ωB97M-V//ωB97X-D3(BJ) predicts that gaseous SnF4(NCMe) (name: (acetonitrile)tetrafluorotin) (remark: not checked against measurements; probably too low, as the hole spreads too widely) has a vertical ionisation energy (VIE) of 13.42 eV.

B2GP-PLYP-D3(BJ)//ωB97X-D3(BJ) predicts that gaseous YCp3 (name: tris(cyclopentadienyl)yttrium) (remark: not checked against measurements) has a vertical ionisation energy (VIE) of 7.02 eV and an AIE of 6.92 eV.

r2SCAN-D4//ωB97X-D3(BJ) predicts that gaseous Mo(NCMe)2 (name: bis(acetonitrile)molybdenum) (remark: not checked against measurements; an electronic state is unsure) has a vertical ionisation energy (VIE) of 3.93 eV, an AIE of 3.96 eV and an adiabatic electron affinity of 1.05 eV.

r2SCAN-D4//ωB97X-D3(BJ) predicts that gaseous GaF3(thf) (name: trifluoro(tetrahydrofuran)gallium) (remark: not checked against measurements) has a vertical ionisation energy (VIE) of 11.00 eV, an adiabatic ionization energy (cation is a weakly bound complex of fragments) of 10.03 eV, an EA (adiabatic, anion made up of loosely associated fragments) of 0.88 eV and an anion VDE (anion is a weakly bound complex of fragments) of 3.55 eV.

ωB97M-V//ωB97X-D3(BJ) gives gaseous Mg(CF3)2 (name: bis(trifluoromethyl)magnesium) (remark: not checked against measurements) a vertical ionisation energy (VIE) of 10.66 eV, an IE_ad (rearranged cation structure) of 9.44 eV, a vertical electron affinity of 0.33 eV, an adiabatic electron affinity of 1.28 eV and a negative-ion vertical detachment energy of 2.00 eV.

B2GP-PLYP-D3(BJ)//ωB97X-D3(BJ) gives gaseous RuO2Cl2 (name: dichlorodioxoruthenium) (remark: not checked against measurements; the double hybrid and the other functionals disagree; spin-contaminated) a vertical ionisation energy (VIE) of 11.31 eV.

r2SCAN-D4//ωB97X-D3(BJ) predicts that gaseous ScBr3 (name: scandium tribromide) (remark: not checked against measurements) has a vertical ionisation energy (VIE) of 10.06 eV, an AIE of 9.91 eV, a vertical electron affinity of 1.77 eV, an adiabatic electron affinity of 1.99 eV and a negative-ion vertical detachment energy of 2.21 eV.

CCSD(T)//ωB97X-D3(BJ) gives gaseous SiHBr2I (name: dibromoiodosilane) a vertical ionisation energy (VIE) of 9.99 eV and an AIE of 9.73 eV.

B2GP-PLYP-D3(BJ)//ωB97X-D3(BJ) gives gaseous Mo(NtBu)Br2 (name: dibromo(tert-butylimido)molybdenum) (remark: not checked against measurements; spin-contaminated) a vertical ionisation energy (VIE) of 7.88 eV.

PBE0-D3(BJ)//ωB97X-D3(BJ) gives gaseous MgF(OH) (name: fluoro(hydroxo)magnesium) (remark: not checked against measurements) a vertical ionisation energy (VIE) of 11.13 eV, an AIE of 10.73 eV, a vertical electron affinity of 0.25 eV, an adiabatic electron affinity of 0.62 eV and a negative-ion vertical detachment energy of 1.20 eV.

ωB97M-V//ωB97X-D3(BJ) gives gaseous Ta(NtBu)(NH2)3 (name: triamido(tert-butylimido)tantalum) (remark: not checked against measurements) a vertical ionisation energy (VIE) of 8.44 eV and an AIE of 7.68 eV.

B2GP-PLYP-D3(BJ)//ωB97X-D3(BJ) predicts that gaseous SiCpCl2 (name: dichloro(cyclopentadienyl)silicon) (remark: not checked against measurements) has a vertical ionisation energy (VIE) of 8.38 eV, an AIE of 6.44 eV, a vertical electron affinity of 1.52 eV, an adiabatic electron affinity of 2.59 eV and a negative-ion vertical detachment energy of 3.39 eV.

r2SCAN-D4//ωB97X-D3(BJ) gives gaseous TiCl3(NEt2) (name: trichloro(diethylamido)titanium) (remark: not checked against measurements) a vertical ionisation energy (VIE) of 8.87 eV, a vertical electron affinity of 1.16 eV, an adiabatic electron affinity of 1.74 eV and a negative-ion vertical detachment energy of 2.03 eV.

B2GP-PLYP-D3(BJ)//ωB97X-D3(BJ) predicts that gaseous MoS3 (name: molybdenum trisulfide) (remark: not checked against measurements; spin-contaminated) has a vertical ionisation energy (VIE) of 9.32 eV, an adiabatic electron affinity of 3.10 eV and a negative-ion vertical detachment energy of 3.66 eV.

PBE0-D3(BJ)//ωB97X-D3(BJ) gives gaseous Si(NEt2) (name: (diethylamido)silicon) (remark: not checked against measurements) a vertical ionisation energy (VIE) of 6.43 eV and an AIE of 6.12 eV.

B2GP-PLYP-D3(BJ)//ωB97X-D3(BJ) gives gaseous SiF2Cl (name: chlorodifluorosilyl radical) (remark: not checked against measurements) a vertical ionisation energy (VIE) of 10.02 eV, a vertical electron affinity of 1.64 eV and a negative-ion vertical detachment energy of 3.43 eV.

ωB97M-V//ωB97X-D3(BJ) predicts that gaseous TiCpCl2 (name: dichloro(cyclopentadienyl)titanium) (remark: not checked against measurements) has a vertical ionisation energy (VIE) of 8.01 eV, an AIE of 7.90 eV, a vertical electron affinity of 1.16 eV, an adiabatic electron affinity of 1.56 eV and a negative-ion vertical detachment energy of 1.82 eV.

r2SCAN-D4//ωB97X-D3(BJ) predicts that gaseous TaO(NH2) (name: amidooxotantalum) (remark: not checked against measurements) has a vertical ionisation energy (VIE) of 7.15 eV, an AIE of 7.06 eV, a vertical electron affinity of 0.82 eV, an adiabatic electron affinity of 0.95 eV and a negative-ion vertical detachment energy of 1.21 eV.

r2SCAN-D4//ωB97X-D3(BJ) gives gaseous RhO(OH)2 (name: dihydroxooxorhodium) (remark: not checked against measurements) a vertical ionisation energy (VIE) of 9.84 eV and a vertical electron affinity of 1.42 eV.

PBE0-D3(BJ)//ωB97X-D3(BJ) gives gaseous Si(NiPr2) (name: (diisopropylamido)silicon) (remark: not checked against measurements) a vertical ionisation energy (VIE) of 6.31 eV and an AIE of 5.88 eV.

PBE0-D3(BJ)//ωB97X-D3(BJ) gives gaseous SnMe3(OiPr) (name: isopropoxotrimethyltin) (remark: not checked against measurements) a vertical ionisation energy (VIE) of 8.63 eV and an AIE of 8.20 eV.

ωB97M-V//ωB97X-D3(BJ) gives gaseous La(iPr-fmd) (name: (N,N'-diisopropylformamidinato)lanthanum) (remark: not checked against measurements; a ground state's spin is unsure) a vertical ionisation energy (VIE) of 4.61 eV, an IE_ad (rearranged cation structure) of 4.60 eV, a vertical electron affinity of 0.04 eV and an adiabatic electron affinity of 0.19 eV.

r2SCAN-D4//ωB97X-D3(BJ) gives gaseous SiH3Me (name: methylsilane) (remark: not checked against measurements) a vertical ionisation energy (VIE) of 11.45 eV and an AIE of 10.27 eV.

CCSD(T)//ωB97X-D3(BJ) predicts that gaseous AlMe2Ph (name: dimethyl(phenyl)aluminium) (remark: not checked against measurements) has a vertical ionisation energy (VIE) of 9.17 eV, an AIE of 8.71 eV, an adiabatic electron affinity of 0.20 eV and a negative-ion vertical detachment energy of 0.89 eV.

r2SCAN-D4//ωB97X-D3(BJ) gives gaseous Nb(NtBu)(NEt2)3 (name: (tert-butylimido)tris(diethylamido)niobium (TBTDEN)) (remark: not checked against measurements) a vertical ionisation energy (VIE) of 6.49 eV, an AIE of 6.39 eV, an adiabatic electron affinity of -0.05 eV and a negative-ion vertical detachment energy of 0.60 eV.

CCSD(T)//ωB97X-D3(BJ) gives gaseous ZrMeCl3 (name: trichloro(methyl)zirconium) (remark: not checked against measurements) a vertical ionisation energy (VIE) of 10.57 eV, an AIE of 9.64 eV, a vertical electron affinity of 0.59 eV, an adiabatic electron affinity of 1.19 eV and a negative-ion vertical detachment energy of 1.80 eV.

ωB97M-V//ωB97X-D3(BJ) predicts that gaseous Ru(O)H2 (name: dihydridooxoruthenium) (remark: not checked against measurements) has a vertical ionisation energy (VIE) of 9.31 eV, an IE_ad (rearranged cation structure) of 7.85 eV, a vertical electron affinity of 1.30 eV, an adiabatic electron affinity of 1.76 eV and a negative-ion vertical detachment energy of 2.16 eV.

ωB97M-V//ωB97X-D3(BJ) gives gaseous Ta(NtBu)(NEtMe)2 (name: (tert-butylimido)bis(ethylmethylamido)tantalum) (remark: not checked against measurements) a vertical ionisation energy (VIE) of 6.32 eV, an IE_ad (rearranged cation structure) of 5.68 eV, a vertical electron affinity of 0.41 eV, an adiabatic electron affinity of 0.53 eV and a negative-ion vertical detachment energy of 0.57 eV.

CCSD(T)//ωB97X-D3(BJ) gives gaseous SnCl3 (name: tin trichloride) (remark: not checked against measurements) a vertical ionisation energy (VIE) of 9.58 eV, an AIE of 8.64 eV, a vertical electron affinity of 3.38 eV, an adiabatic electron affinity of 4.13 eV and a negative-ion vertical detachment energy of 4.64 eV.

B2GP-PLYP-D3(BJ)//ωB97X-D3(BJ) predicts that gaseous Ge(OMe)2 (name: dimethoxogermanium) (remark: not checked against measurements) has a vertical ionisation energy (VIE) of 9.73 eV, an IE_ad (rearranged cation structure) of 8.91 eV, an adiabatic electron affinity of 0.17 eV and a negative-ion vertical detachment energy of 0.73 eV.

r2SCAN-D4//ωB97X-D3(BJ) gives gaseous GeH3(OtBu) (name: (tert-butoxy)germane) (remark: not checked against measurements) a vertical ionisation energy (VIE) of 9.25 eV and an AIE of 8.78 eV.

B2GP-PLYP-D3(BJ)//ωB97X-D3(BJ) gives gaseous GeCl2(OEt) (name: dichloro(ethoxo)germanium) (remark: not checked against measurements) a vertical ionisation energy (VIE) of 8.95 eV, an AIE of 7.84 eV, a vertical electron affinity of 2.37 eV, an adiabatic electron affinity of 3.48 eV and a negative-ion vertical detachment energy of 4.28 eV.